Simulation summary

## monoclinic Sb4Se3Te3 (space group C2/m, #12), (010) surface plane, thickness t = 8.3 Å
LDA results
ionization potential (IP): 4.9 eV

## hexagonal zinc telluride (space group P63mc, #186)
PBEsol results
cell parameter a: 4.283 angstrom
lattice parameter c: 7.048 angstrom
lab value: a = 4.31, c = 7.09 Å (wurtzite, 298 K)

## orthorhombic Ni2GeSi (space group Pmn21, #31)
PBE results
mean atomic volume: 13 A^3/atom

## monoclinic Sb4SeTe5 (space group C2/m, #12), (010) surface plane, thickness t = 8.5 Å
r²SCAN results
ionization potential (IP): 5.1 eV

## rhombohedral PbSiGe2 (space group R3m, #160), (11-20) surface plane, thickness t = 8.5 Å
PBE results
remark: doubtful
work function φ: 4.5 eV

## monoclinic AlInGa2Sb4 (space group Pm, #6), Te_Sb (next to 2 Al, 1 Ga and 1 In), 25% Te doping
PBE results
cell parameter a: 6.341 angstrom
b-axis length: 4.597 angstrom
lattice parameter c: 9.084 angstrom
average of the 4 shortest interatomic distances from the doping site: 2.853 angstrom
relative change in volume per atom: 4.636 %

## monoclinic MnNbSi2 (space group P21, #4), (001) surface plane, thickness t = 14.3 Å
PBEsol results
work function φ: 3.6 eV

## orthorhombic Pt2GeSi (space group Pmc21, #26), (010) surface plane, thickness t = 12.2 Å
PBE results
work function φ: 4.6 eV

## monoclinic Mo3S4SeTe (space group Cm, #8)
r2SCAN+D3(BJ) results
me*: 0.64 m₀

## rhombohedral YSc3Al3N7 (space group R3m, #160)
PBE results
calculated largest Eg near the Fermi energy: 0.265 eV
calculated HOMO-LUMO gap: 0.265 eV

## Hf3S2Se2Te2, sheet
RPBE results
DOS within ~0.4 eV of EF: 0.143 states/eV per atom

## rhombohedral VNiF (space group R3m, #160), (11-20) surface plane, thickness t = 6.6 Å
PET-OMAD-S (machine-learned potential) results
surface energy: 1.5 J m-2